Computed values

[ωB97M-V//ωB97X-D3(BJ)] the gas-phase dissociative electron attachment e⁻ + Ir(C5Me5)(CO)2 → Ir(CO)2 + C5Me5⁻ (remark: not checked against measurements): thermochemical threshold energy at 0 K = 2.80 eV